compound; case; functional; remark; result
the gas-phase protolysis WO2ClI + HI → WO2I2 + HCl; -; CCSD(T)//ωB97X-D3(BJ); the same calculation in ωB97M-V missed its lab check on transition metals' reaction enthalpies; enthalpy change from reactants to products at 298 K -1.5 kJ/mol
the gas-phase oxidative addition Ru(CH2CHCHCH2)(CO)2 + CH3CH2I → Ru(CH2CHCHCH2)(C2H5)I(CO)2; -; PBE0-D3(BJ)//ωB97X-D3(BJ); "the same calculation in ωB97M-V missed its lab check on transition metals' reaction enthalpies; the path may end in a higher isomer of the product"; enthalpy change from reactants to products at 298 K -84.6 kJ/mol
oxidative-addition channel of the gas-phase Ir(acac)(CO) + PH3 reaction leading to IrH(acac)(PH2)(CO); acac: acetylacetonate; PW6B95-D3(BJ)//ωB97X-D3(BJ); the same calculation in ωB97M-V missed its lab check on transition metals' reaction enthalpies; enthalpy change from reactants to products at 298 K -195.9 kJ/mol
protolysis MoO2F2 + (CH3)2NNH2 → MoO2(CH3N(CH3)NH)F + HF (gas phase); -; CCSD(T)//ωB97X-D3(BJ); the same calculation in ωB97M-V missed its lab check on transition metals' reaction enthalpies; enthalpy change from reactants to products at 298 K -12.3 kJ/mol
vapor-phase reaction of Si(CH3)4 with SiH3N(CH3)2 to form Si(CH3)3(N(CH3)2) and SiH3CH3; -; CCSD(T)//ωB97X-D3(BJ); not checked against measurements; enthalpy change from reactants to products at 298 K -7.3 kJ/mol
gas-phase chlorination of molybdenocene dihydride by TiCl4 to Cp2Mo(H)Cl, with TiHCl3 as coproduct; -; PBE0-D3(BJ)//ωB97X-D3(BJ); not checked against measurements; enthalpy change from reactants to products at 298 K 114.7 kJ/mol
reaction of Nb(NH2)3F2 with NH3 to form Nb(NH2)4F and HF in the gas phase; -; PBE0-D3(BJ)//ωB97X-D3(BJ); the same calculation in ωB97M-V missed its lab check on transition metals' reaction enthalpies; enthalpy change from reactants to products at 298 K 97.6 kJ/mol
vapor-phase ligand metathesis of MoF5 with TiCl4 giving MoClF4 and TiCl3F; -; PW6B95-D3(BJ)//ωB97X-D3(BJ); not checked against measurements; enthalpy change from reactants to products at 298 K -27.5 kJ/mol
reaction of Rh(NH2)F5 with NH3 to form Rh(NH2)2F4 and HF in the gas phase; -; PBE0-D3(BJ)//ωB97X-D3(BJ); "the same calculation in ωB97M-V missed its lab check on transition metals' reaction enthalpies; spin-contaminated"; enthalpy change from reactants to products at 298 K -131.4 kJ/mol
the gas-phase ligand exchange TiHBr3 + AlH3 → TiH2Br2 + AlH2Br; -; PW6B95-D3(BJ)//ωB97X-D3(BJ); not checked against measurements; enthalpy change from reactants to products at 298 K 38.5 kJ/mol
the gas-phase protolysis Ni(CH3O)Cl + CH3OH → Ni(CH3O)2 + HCl; -; PW6B95-D3(BJ)//ωB97X-D3(BJ); the same calculation in ωB97M-V missed its lab check on transition metals' reaction enthalpies; enthalpy change from reactants to products at 298 K 72.6 kJ/mol
the gas-phase ligand exchange IrCl3 + SiH2Cl2 → IrHCl2 + SiHCl3; -; r2SCAN-D4//ωB97X-D3(BJ); "not checked against measurements; strong spin-orbit coupling is left out"; enthalpy change from reactants to products at 298 K -112.1 kJ/mol
vapor-phase ligand metathesis of HfH3Cl with AlH3 giving HfH4 and AlH2Cl; -; PW6B95-D3(BJ)//ωB97X-D3(BJ); not checked against measurements; enthalpy change from reactants to products at 298 K 62.2 kJ/mol
the gas-phase protolysis AlH(CH3)Cl + H2 → AlH2Cl + CH4; -; CCSD(T)//ωB97X-D3(BJ); -; enthalpy change from reactants to products at 298 K -9.1 kJ/mol
gas-phase ligand exchange ScCp2Cl + SiH3N(CH3)2 → Sc(N(CH3)2)Cp2 + SiH3Cl; -; PW6B95-D3(BJ)//ωB97X-D3(BJ); not checked against measurements; enthalpy change from reactants to products at 298 K 87.6 kJ/mol
gas-phase protolysis ScCp2Cl + N2H4 → Sc(NH2NH)Cp2 + HCl; -; r2SCAN-D4//ωB97X-D3(BJ); the same calculation in ωB97M-V missed its lab check on transition metals' reaction enthalpies; enthalpy change from reactants to products at 298 K 78.3 kJ/mol
vapor-phase ligand metathesis of WH3Cl3 with AlH3 giving WH4Cl2 and AlH2Cl; -; PW6B95-D3(BJ)//ωB97X-D3(BJ); not checked against measurements; enthalpy change from reactants to products at 298 K -52.5 kJ/mol
the gas-phase oxidative addition Rh(acac)(CO) + GeH4 → RhH(GeH3)(acac)(CO); acac: acetylacetonate; ωB97M-V//ωB97X-D3(BJ); this method missed its lab check on transition metals' reaction enthalpies; "enthalpy change from reactants to products at 298 K -149.5 kJ/mol; reaction free energy ΔG at 100 °C and 1 bar -95.7 kJ/mol; reaction free energy ΔG at 200 °C and 1 bar -80.8 kJ/mol; reaction free energy ΔG at 300 °C and 1 bar -66.0 kJ/mol; reaction free energy ΔG at 400 °C and 1 bar -51.3 kJ/mol"
oxidative addition Mo(C6H6)(CO)2(g) + SiH2Cl2(g) → MoH(SiHCl2)(C6H6)(CO)2(g); -; PBE0-D3(BJ)//ωB97X-D3(BJ); "the same calculation in ωB97M-V missed its lab check on transition metals' reaction enthalpies; the bond is only partly broken in the product"; enthalpy change from reactants to products at 298 K -173.5 kJ/mol
gas-phase oxidative addition of Si2H6 to Ir(Me-amd)(CO)2, giving Ir(Me-amd)(SiH3)2(CO)2; Me-amd: N,N'-dimethylacetamidinate; PBE0-D3(BJ)//ωB97X-D3(BJ); the same calculation in ωB97M-V missed its lab check on transition metals' reaction enthalpies; enthalpy change from reactants to products at 298 K -98.7 kJ/mol
reaction of SiBr3OH with H2O to form SiBr2(OH)2 and HBr in the gas phase; -; PBE0-D3(BJ)//ωB97X-D3(BJ); -; enthalpy change from reactants to products at 298 K -21.9 kJ/mol
gas-phase reaction Hf(CH3O)(MeCp)2(CH3) + cyclo[OSiH2OSiH2OSiH2] → Hf(OSiH2OSiH2OSiH2(cyclo[C(CH3)CHCHCHCH]))(CH3O)(MeCp)(CH3); "second reactant: a molecular model of a siloxane ring of three Si; surface modeled: silica"; PBE0-D3(BJ)//ωB97X-D3(BJ); not checked against measurements; enthalpy change from reactants to products at 298 K 32.3 kJ/mol
gas-phase protolysis Pt(MeCp)(CH3)2(OH) + H2O → Pt(MeCp)(CH3)(OH)2 + CH4; -; r2SCAN-D4//ωB97X-D3(BJ); the same calculation in ωB97M-V missed its lab check on transition metals' reaction enthalpies; enthalpy change from reactants to products at 298 K 15.0 kJ/mol
CoCl2 + SiCl3 → CoCl + SiCl4 (abstraction, gas phase); -; r2SCAN-D4//ωB97X-D3(BJ); the same calculation in ωB97M-V missed its lab check on transition metals' reaction enthalpies; enthalpy change from reactants to products at 298 K -32.8 kJ/mol